Simulation summary

An O atom (bonded to 1 In and 2 Ga; 2.97 Å from the defect) at an O vacancy (charge 0; the missing O was bonded to 3 Ga; nearest metals Ga at 1.5 Å, Ga at 1.6 Å, Ga at 2.4 Å, In at 3.4 Å and Ga at 3.4 Å) in amorphous indium-gallium oxide (1:1 In:Ga) was studied in LAK on r2SCAN geometries (remark: such values missed their lab check; a learned potential made the glass), where its quadrupole coupling C_Q of ¹⁷O equals 5.01 MHz.